DFT (r2SCAN) predicts that the (010) surface plane of Y2Ti3Si4 (yttrium titanium silicide) [P2_1/c] (top layer YTi, then Si) has a surface energy σ of 1.96 J/m^2.
DFT (r2SCAN) gives the (10-10) surface plane of BiFeIrO6 (bismuth iron iridium oxide) [P-31c] (top layer BiO2 (out of BiIrO4), then IrO2 (out of BiIrO4) and 2 O) a surface energy σ of 0.85 J/m^2.
DFT (r2SCAN) gives the hexagonal close-packed Os(10-11) surface (top layer Os, then Os) a surface energy σ of 3.74 J/m^2.
DFT (r2SCAN) predicts that the (113) surface plane of Y2IrIn8 intermetallic [P4/mmm] (top layer 2 In, then YIn) has a surface energy σ of 0.83 J/m^2.
DFT (r2SCAN) predicts that the (101) surface plane of SrAu3Al2 intermetallic [Pnma] (top layer 2 Au, then Sr and 2 Al) has a surface energy σ of 0.99 J/m^2.
DFT (r2SCAN) gives the (010) surface plane of LaPdSn2 intermetallic [Cmcm] (top layer Sn, then La) a surface energy σ of 1.17 J/m^2.
DFT (r2SCAN) gives the ilmenite-type CuVO3(10-11) surface [R-3] (top layer O, then Cu) a surface energy σ of 0.79 J/m^2.
DFT (r2SCAN) predicts that the (107) surface of La3Ni4Ge4 [Immm] (ending in Ni over Ni and 2 Ge) has a surface energy σ of 1.07 J/m^2.
r2SCAN+rVV10 gives the (001) surface plane of CsBi2Br7 (cesium bismuth bromide) [P-1] (top layer Br, then Br and Bi) a surface energy σ of 0.27 J/m^2.
DFT (r2SCAN) gives the tetragonal PbTeO3(100) surface (top layer O, then O and Pb2Te2) a surface energy σ of 0.23 J/m^2.
DFT (r2SCAN) gives the (0001) surface plane of SrAuAl4Ge2 (strontium gold aluminum germanide) [R-3m] (top layer a half-occupied layer of Sr, then Ge) a surface energy σ of 1.02 J/m^2.
r2SCAN+U gives the (010) surface plane of VO (vanadium oxide) [Pmmn] (top layer VO, then VO) a surface energy σ of 1.36 J/m^2.